{"compound": "Ga3BP3Sb", "space_group": "Amm2", "system": "with the lattice vectors of Al3BP3Sb", "method": "PET-OMat-S (machine-learned potential)", "remark": "without LO-TO splitting", "highest phonon wavenumber at q = 0 (without LO–TO splitting) [cm-1]": 593}
{"compound": "NaAgS", "space_group": "Cmme", "method": "LDA", "remark": "without LO-TO splitting", "highest phonon wavenumber at q = 0 (without LO–TO splitting) [cm-1]": 349}